Calculated properties

We ran r²SCAN+rVV10 on a surface Ti atom (bonded to 5 N, and to O of the adsorbate; 0.2 Å above the adsorbate-free surface's top heavy atom) beside intact adsorbed MeCHO on pristine TiN(100) (coverage 0.86 per nm²) and found that its smallest bonded Ti–N distance is 2.13 Å, its largest bonded Ti–N distance is 2.30 Å and its bond length between surface Ti and adsorbate O is 1.83 Å.